Calculated properties

crystal; method; remark; ΔE_r (each adsorbed species calculated separately) [eV]
reaction SiF* + H* → HF* + Si* on Ru/Si-terminated CsCl-type RuSi(110); optB88-vdW//rev-vdW-DF2; not checked against measurements; 1.77